Computed values

According to a mean-field microkinetic model on RPBE//rev-vdW-DF2 (worse than guessing on published processes), the CpMo(CO)2NO/(CH3)2NNH2 thermal ALD process for Mo on Mo(110) (doses: 10 Pa for 2 s then 100 Pa for 10 s, with 5 s purges) (remark: this model missed its lab check; the model has no sink for the precursor's carbon, so any that stays limits growth; no growth of Mo, with solid C favoured; that may be false, as this functional puts deposition too far uphill) has a net per-cycle Mo growth at 100 °C of 0.00 atoms/nm², a net per-cycle Mo growth at 200 °C of 0.00 atoms/nm² and a net per-cycle Mo growth at 300 °C of 0.00 atoms/nm².
At the a mean-field microkinetic model on rev-vdW-DF2 (worse than guessing on published processes) level, the Mo3Si film grown by thermal ALD from successive MoI4, SiHCl3 and H2 exposures, in that order, on Si-terminated Mo3Si(110) (doses: 10 Pa for 2 s then 100 Pa for 10 s then 100 Pa for 10 s, with 5 s purges) (remark: this model missed its lab check; growth from the precursor alone may be false; whether it grows is reversed if a metal atom can join or leave the film with one halogen; unlimited, CVD-like growth from an endless supply of gas, off the film's composition, with solid MoI2 favoured) shows a net per-cycle Mo growth at 300 °C of 300 atoms/nm² and a net per-cycle Si growth at 300 °C of 6.3 atoms/nm².